DFT results

1. alpha-Al2O3 (space group R-3c), C on Al's site next to Ga on Al's site, charge +2, C1 symmetry, local vibrational mode: the 2nd highest of 3: r²SCAN (remark: its lab check passed, but had no case like this; a nearby empty level may soften the modes too much) Δω_harm (¹²C→¹³C at defect C) -40.4 cm⁻¹